Simulation summary

CuB3P2S2 [P-4m2, No. 115], (001) face by r²SCAN => surface energy 1.23 J/m²
barium palladium antimonide (Ba4PdSb2) [I-42d, No. 122], (100) face by r²SCAN => surface energy 0.46 J/m²